Q: What does PBE0-D3(BJ) give for the gas-phase reaction NbCl4(NEt2) → NbCl4 + NEt2?
A: The d_reactant(Nb-N), leaving ligand is 1.887 Å, the total Wiberg-Mayer bond index to the leaving ligand is 1.28, the relaxed force constant of the bond that breaks is 424 N/m, the Bader fragment charge of the leaving ligand before dissociation is -0.21 e and the bond snapping energy (electronic, unrelaxed fragments) is 403 kJ mol⁻¹.

Q: What does PBE0-D3(BJ) give for the gas-phase reaction Nb(NH2)5 → Nb(NH2)4 + NH2?
A: The d_reactant(Nb-N), leaving ligand is 2.020 Å, the total Wiberg-Mayer bond index to the leaving ligand is 0.97, the relaxed force constant of the bond that breaks is 265 N/m, the Bader fragment charge of the leaving ligand before dissociation is -0.53 e and the bond snapping energy (electronic, unrelaxed fragments) is 376 kJ mol⁻¹.